WSi2, [001] step on the (110) surface, C11b structure, unreconstructed, one layer high, from the vicinal (310) surface with terraces 4.5 Å wide / LDA on rescaled PBEsol geometries (remark: such dipoles came out smaller than the few measured ones) / step-induced dipole moment μ per edge repeat (μ > 0 lowers the work function) -0.351 D
RuAl in Pm-3m, [001] step on the (110) surface, single-height unreconstructed steps separated by 6.3 Å terraces on (210), edge termination ranked second in stability by PBEsol at the centre of the chemical potential window, lowest coordination number 8 on Ru, 0.5 Al atoms missing per period with respect to bulk and terraces / LDA on rescaled PBEsol geometries (remark: such dipoles came out smaller than the few measured ones) / step-induced dipole moment μ per edge repeat (μ > 0 lowers the work function) 0.129 D
Ru in P63/mmc, [0001] step on the (10-10) surface, monolayer-high step on the unreconstructed (3-1-20) vicinal surface, 6.7 Å wide terraces with closely spaced top two planes, PBEsol minimum-energy edge termination with 7-fold coordinated Ru as its least coordinated atom / LDA on rescaled PBEsol geometries (remark: such dipoles came out smaller than the few measured ones) / step-induced dipole moment μ per edge repeat (μ > 0 lowers the work function) 0.236 D
Rh in Fm-3m, A step (close-packed, with a square microfacet) on the (111) surface, unreconstructed, one layer high, from the vicinal (335) surface with terraces 8.5 Å wide / RPBE on rescaled PBEsol geometries (remark: such dipoles came out smaller than the few measured ones) / step-induced dipole moment μ per edge repeat (μ > 0 lowers the work function) 0.138 D
Cu in Fm-3m, step along [1-10] on the (110) surface, unreconstructed, one layer high, from the vicinal (9 9 -1) surface with terraces 16.1 Å wide / RPBE on rescaled PBEsol geometries (remark: rough, as it depends on the slab's thickness; such dipoles came out smaller than the few measured ones) / step-induced dipole moment μ per edge repeat (μ > 0 lowers the work function) -0.035 D
Ir in Fm-3m, type-B ledge (close-packed, with a triangular microfacet as its riser) on the (111)-oriented surface, non-reconstructed (331) vicinal slab, 1 ML step height, 5.5 Å terrace width / r2SCAN+rVV10 on rescaled PBEsol geometries (remark: such dipoles came out smaller than the few measured ones) / step-induced dipole moment μ per edge repeat (μ > 0 lowers the work function) 0.191 D
Al in Fm-3m, type-B ledge (close-packed, with a triangular microfacet as its riser) on the (111)-oriented surface, non-reconstructed (553) vicinal slab, 1 ML step height, 10.7 Å terrace width / r2SCAN+rVV10 on rescaled PBEsol geometries (remark: such dipoles came out smaller than the few measured ones) / step-induced dipole moment μ per edge repeat (μ > 0 lowers the work function) 0.004 D
TiN in Fm-3m, A step, running along a close-packed direction and exposing a square microfacet, on N-terminated (111) terraces, single-height unreconstructed steps separated by 12.0 Å terraces on (223), edge termination ranked second in stability by PBEsol at the centre of the chemical potential window, lowest coordination number 3 on Ti, 1.3 N atoms missing per period with respect to bulk and terraces / LDA on rescaled PBEsol geometries (remark: such dipoles came out smaller than the few measured ones) / step-induced dipole moment μ per edge repeat (μ > 0 lowers the work function) 2.121 D
MoSi2, step along [1-10] on the (110) surface, C11b structure, unreconstructed, one layer high, from the vicinal (1 1 -1) surface with terraces 7.8 Å wide, lowest-energy edge termination in PBEsol at midway chemical potentials, whose least coordinated atom is Si with 5 neighbours, with 1 more Si atom per period than the crystal and its terraces would have / RPBE on rescaled PBEsol geometries (remark: such dipoles came out smaller than the few measured ones) / step-induced dipole moment μ per edge repeat (μ > 0 lowers the work function) -0.217 D
NiAl in Pm-3m, step along [010] on the Al-terminated (100) surface, vicinal (201), terrace width = 5.7 Å, step height = 1 layer, unreconstructed, minimum-energy edge termination (PBEsol, midpoint μ), CN_min = 8 (Al), Al deficit vs bulk + terraces = 0.5 atoms/period / LDA on rescaled PBEsol geometries (remark: such dipoles came out smaller than the few measured ones) / step-induced dipole moment μ per edge repeat (μ > 0 lowers the work function) -0.168 D
NiSi2, open [11-2] step on the (111) surface, fluorite structure, unreconstructed, terrace ending in a whole Si-Ni-Si layer, one layer high, from the vicinal (021) surface with terraces 3.8 Å wide, third lowest-energy edge termination in PBEsol at midway chemical potentials, whose least coordinated atom is Si with 4 neighbours, stoichiometric / RPBE on rescaled PBEsol geometries (remark: such dipoles came out smaller than the few measured ones) / step-induced dipole moment μ per edge repeat (μ > 0 lowers the work function) -0.208 D
Ta in Im-3m, [1-11] step on the (110) surface, non-reconstructed (3 2 -1) vicinal slab, 1 ML step height, 6.7 Å terrace width / DFT (PBEsol) (remark: such dipoles came out smaller than the few measured ones) / step-induced dipole moment μ per edge repeat (μ > 0 lowers the work function) 0.330 D